Compound; Case; Method; Remark; I 3d5/2 binding energy shift relative to I bonded to Hf in gas-phase HfI4 [eV]
hydroxylated anatase TiO2(001), with 4.7 terminal OH per nm²; I atom (bonded to Hf) of intact adsorbed HfI4, coverage 0.78 per nm²; PBEsol ΔSCF on r2SCAN+rVV10 geometries; "not checked against measurements; the real surface's full reconstruction is left out"; -1.80